Q: What does HSE06 give for a neutral potassium-on-gold antisite defect in KNa2Au3P2 [R-3m] (pure-element reservoirs, 32-atom supercell) (remark: doubtful: it includes the strain energy of another functional's geometry)?
A: The defect formation energy is 1.98 eV.